Compound & Symmetry & Theory & Remark & DOS near EF (about ±0.2 eV) [states/eV per atom] \\
\hline
Pd5AgS & P4/mmm & DFT-PBEsol & doubtful & 0.530 \\
Ba2Al6BiSb & Amm2 & DFT (r2SCAN) & - & 0.330 \\